PET-MAD-S 1.6+D3(BJ) (machine-learned potential) predicts that the (110) face of cubic SrB6 (strontium boride) (Pm-3m) (14.8 Å slab) has a surface energy γ of 3.5 J m-2.